Computed values

Calculations on orthorhombic Ti2Ta2NbVC6 (Amm2) with MS2 yield a N(E) within ~0.4 eV of EF of 0.382 states/eV per atom. Calculations on a neutral Ru vacancy in RuCuAg (I4mm) (27-atom cell, from the pure elements) with PET-OMat-S (machine-learned potential) yield an E_form of -0.31 eV.